* orthorhombic MoW4Ta3 in Pmm2: PET-OMAD-S (machine-learned potential) lowest zone-center optical phonon frequency (negative if imaginary) 102.2 cm^-1
* orthorhombic Hg2Cd2SeTe3 in Pmm2: GGA-PBEsol lowest zone-center optical phonon frequency (negative if imaginary) 23.24 cm^-1, lattice thermal conductivity at 300 K, averaged over x, y and z 1.477 W/(m K), orientation-averaged phonon thermal conductivity at 300 K for isotopically pure material 1.482 W/(m K)
* K2NaAuF6 in Fm-3m: GGA-PBEsol (remark: doubtful: a missing or small moment may come from starting with too little spin, or none) lowest zone-center optical phonon frequency (negative if imaginary) -179.0 cm^-1
* AgZn2Ga in R3m, +3.38% shear strain between [1-100] and [11-20]: GGA-PBEsol lowest zone-center optical phonon frequency (negative if imaginary) 53.42 cm^-1
* trigonal Zn3MgSe3Te in P3m1, under biaxial strain of -1% in the (11-20) plane: r²SCAN lowest zone-center optical phonon frequency (negative if imaginary) 39.11 cm^-1
* rhombohedral Nb2ZrSi2C5 in R3m: PET-OMat-S (machine-learned potential) lowest zone-center optical phonon frequency (negative if imaginary) 44.59 cm^-1
* monoclinic Ga2CuAgS2Te2 in C2, with the lattice vectors of AgCuIn2S2Te2: PET-OMAD-S+D3(BJ) (machine-learned potential) lowest zone-center optical phonon frequency (negative if imaginary) 41.54 cm^-1
* La5Ag in P4/mmm, +1% biaxial strain in the (110) plane: HSE12s lowest zone-center optical phonon frequency (negative if imaginary) 40.64 cm^-1
* tetragonal BiGa2Rh4Nb4Sb in I-4: r²SCAN lowest zone-center optical phonon frequency (negative if imaginary) 94.32 cm^-1
* 8H-SiC, +1.5% uniaxial strain parallel to [1-100]: GGA-PBEsol lowest zone-center optical phonon frequency (negative if imaginary) 108.4 cm^-1, one-third of the trace of the high-frequency dielectric tensor 7.193, isotropically averaged refractive index n(λ → ∞) 2.682 [experiment: unstrained SiC (phase not stated): electronic permittivity = 6.7 (table mostly at 300 K), refractive index = 2.654]
* tetragonal ordered Cs1.5Rb0.5S in P-4m2, pressure: 1 GPa: r²SCAN lowest zone-center optical phonon frequency (negative if imaginary) 43.98 cm^-1, one-third of the trace of the high-frequency dielectric tensor 3.291, isotropically averaged refractive index n(λ → ∞) 1.814, birefringence n_∥ − n_⊥ relative to the optic axis 0.000
* monoclinic ordered Al1.5Ga0.5O3 in Pc, +1% uniaxial strain parallel to [010]: GGA-PBEsol lowest zone-center optical phonon frequency (negative if imaginary) 161.8 cm^-1, one-third of the trace of the high-frequency dielectric tensor 3.745, isotropically averaged refractive index n(λ → ∞) 1.935
* tetragonal Al2CuAsSe2 in I-4m2: PET-OMat-S (machine-learned potential) lowest zone-center optical phonon frequency (negative if imaginary) 65.54 cm^-1
* orthorhombic ZnSn3O4 in Amm2, -3% biaxial strain in (001), no Poisson relaxation: HSE06+D3 lowest zone-center optical phonon frequency (negative if imaginary) 80.85 cm^-1
* Li4CuNI2 in Immm: r²SCAN lowest zone-center optical phonon frequency (negative if imaginary) 55.21 cm^-1
* trigonal Sn3HfS6Te2 in P3m1: rVV10 lowest zone-center optical phonon frequency (negative if imaginary) 15.04 cm^-1